Calculated properties

* TlGeBr3 (Pna21): r²SCAN+rVV10 theoretical density 5.38 g/cm^3, energy relative to competing phases 9 meV/atom, atomization energy per atom 2.91 eV/atom
* trigonal Li3NbO4 (#152): r2SCAN theoretical density 4.00 g/cm^3, energy relative to competing phases 19 meV/atom, atomization energy per atom 5.42 eV/atom
* orthorhombic WRu3Ga2 (#63), nonmagnetic calculation: r2SCAN theoretical density 12.42 g/cm^3, atomization energy per atom 5.73 eV/atom, DOS at EF 0.087 per eV per atom
* tetragonal KAlTe2 (#140): r²SCAN+rVV10 theoretical density 4.21 g/cm^3, atomization energy per atom 3.37 eV/atom
* Li2MgS2 (P3m1): r2SCAN theoretical density 1.92 g/cm^3, energy relative to competing phases 59 meV/atom, atomization energy per atom 3.67 eV/atom
* hexagonal CsYO2 (#194): r²SCAN+rVV10 theoretical density 5.79 g/cm^3, energy relative to competing phases -61 meV/atom, atomization energy per atom 5.68 eV/atom
* monoclinic Gd2ONF (#10): r2SCAN theoretical density 8.31 g/cm^3, energy relative to competing phases 103 meV/atom, atomization energy per atom 6.38 eV/atom
* CsTaF6 (Fm-3m): PBE theoretical density 2.88 g/cm^3